Calculated properties

Formula; Symmetry; Functional; Theoretical least direct gap [eV]; experimental value
cadmium oxide (CdO); Fm3̄m; HSE06; 2.27; smallest direct gap = 2.26 eV (polycrystal, optical, degenerate n-type, annealed at 900 C, Burstein-shifted, photocurrent spectroscopy)